DFT results

At the DFT-r2SCAN level, an O atom (bonded to 3 In and 1 Ga at 1.91 to 2.27 Å) in amorphous indium gallium oxide with an atomic In:Ga ratio of 1:1 (melt-quench model no. 2, without defects) (remark: such values missed their lab check; a learned potential made the glass) shows an oxygen-17 quadrupolar coupling C_Q of -0.95 MHz and an EFG asymmetry parameter η of 0.42.
At the DFT-r2SCAN level, an O atom (bonded to 1 In and 2 Ga; 3.10 Å from the defect) at an O vacancy holding two H (charge 0; as two H on metals; the missing O was bonded to 3 In and 1 Ga; nearest metals Ga at 1.8 Å, In at 2.3 Å, In at 2.7 Å, In at 2.7 Å and In at 3.4 Å) in amorphous InGaZnO_x (In/Ga/Zn molar ratio 3/1/1) (remark: such values missed their lab check; a learned potential made the glass) shows an oxygen-17 quadrupolar coupling C_Q of 4.92 MHz and an EFG asymmetry parameter η of 0.66.
At the LAK on r²SCAN geometries level, an O atom (bonded to 2 In and 1 Zn; 3.17 Å from the defect) at interstitial H (charge -1; as H on metal; nearest metals In at 1.8 Å, In at 2.1 Å, Ga at 2.9 Å, In at 3.6 Å and In at 3.7 Å) in amorphous InGaZnO_x (In/Ga/Zn molar ratio 10/1/1) (remark: such values missed their lab check; a learned potential made the glass; usually not the lowest form at this charge) shows an oxygen-17 quadrupolar coupling C_Q of 4.00 MHz.
According to LAK on r²SCAN geometries, an O atom (bonded to 1 In and 2 Zn; 3.80 Å from the defect) at interstitial H (charge -1; as a hydroxyl; nearest metals In at 2.7 Å, In at 2.8 Å, In at 2.9 Å, Ga at 2.9 Å and Ga at 2.9 Å) in amorphous In-Ga-Zn oxide (In:Ga:Zn = 2:1:1) (remark: such values missed their lab check; a learned potential made the glass; metals trap two of the electrons, and in HSE06 such forms are almost never as stable as charge +1; includes a lasting rearrangement of the glass; the sign means little, as η is near 1) has an oxygen-17 quadrupolar coupling C_Q of -3.69 MHz.